DFT results

[r²SCAN] Y8Ni2Pd (space group C2/m): Y 4d orbital occupancy per atom = 2.1, Y 4d-band center vs. EF (occupied states) = -1.34 eV, Ni 3d orbital occupancy per atom = 8.8, Ni 3d-band center vs. EF (occupied states) = -1.83 eV, Pd 4d orbital occupancy per atom = 9.3, Pd 4d-band center vs. EF (occupied states) = -3.42 eV
[r²SCAN+rVV10] RbNbOBr4 (space group C2): Nb NQCC (absolute value) = 99.9 MHz, highest ν_NQR(Nb) = 16.6 MHz, zz component of the O electric-field-gradient tensor in its principal axis system = -1.84 ×10²¹ V/m², ηQ(O) = 0.32, O NQCC (absolute value) = 1.14 MHz, highest ν_NQR(O) = 0.335 MHz
[r²SCAN+rVV10] TlPbSnBr5 (space group C2/c): mean Bader effective charge QB of Tl = 0.72 e, mean Bader effective charge QB of Pb = 1.20 e, mean Bader effective charge QB of Sn = 1.16 e, mean Bader effective charge QB of Br = -0.62 e
[r²SCAN+rVV10] C14H14CuN4O8 (space group P-1): fully spin-polarised energy range at the top of the valence band = 0.77 eV, opposite-spin CBM relative to the overall CBM = 1.78 eV
[r²SCAN] SrMg3Ga2 (space group Immm): enthalpy of formation = -0.26 eV/atom
[r²SCAN] Cr2Mn4Zn3N3 (space group C2/c): N 2p orbital occupancy per atom = 4.4, N 2p-band center vs. EF (occupied states) = -5.42 eV
[r²SCAN+rVV10] BaSb2 (space group Pc), 121Sb Mössbauer effect: ⟨δ⟩ relative to InSb = -0.79 mm/s
[r²SCAN+U+rVV10] MnFe2I8 (space group C2/m): mean Bader basin volume V_Bader of Mn = 13.6 Å³, mean Bader basin volume V_Bader of Fe = 14.0 Å³, mean Bader basin volume V_Bader of I = 47.0 Å³
[r²SCAN+rVV10] C8H10N8O4Zn2 (space group C2/c): hole effective mass at 6° from the c axis = 8.0 m_0, hole effective mass at 6° from the normal to the bc plane = 46 m_0
[r²SCAN+U] Ba2AmMoO6 (space group C2/m): Ba 5p orbital occupancy per atom = 5.9, Ba 5p-band center vs. EF (occupied states) = -12.99 eV, Am 6d orbital occupancy per atom = 1.3, Am 6d-band center vs. EF (occupied states) = -4.46 eV, Am 5f orbital occupancy per atom = 6.2, Am 5f-band center vs. EF (occupied states) = -1.09 eV
[r²SCAN] ZrV4S8 (space group P63/mmc): valence-band separation Ev1 − Ev2 within the VBM spin channel = 0.00 eV
[r²SCAN] CoNiPt2 (space group Pmmm): DOS(EF) = 0.89 per eV per atom
[r²SCAN+U+rVV10] TlCaMoCl6 (space group P-31c): enthalpy of formation = -1.74 eV/atom
[r²SCAN] La2ZnIrO6 (space group P21/c): band-gap shift per unit pressure = -6.0 meV/GPa, calculated change in band gap per unit volumetric strain = 1.00 eV, calculated direct band gap deformation potential ∂Eg,dir/∂ln V = 0.87 eV, log-log slope of magnetic moment versus volume = 0.08, B = 167 GPa
[r²SCAN] LiBa2Pb6 (space group Fm-3m): imaginary dielectric function ε2 (interband only) at 0.5 eV = 29, imaginary dielectric function ε2 (interband only) at 0.75 eV = 58, imaginary dielectric function ε2 (interband only) at 1 eV = 50, imaginary dielectric function ε2 (interband only) at 1.25 eV = 39, imaginary dielectric function ε2 (interband only) at 1.5 eV = 35, imaginary dielectric function ε2 (interband only) at 2 eV = 29
[r²SCAN] TlBaSrCa2Cu3O9 (space group Pm): DOS(EF) = 0.16 per eV per atom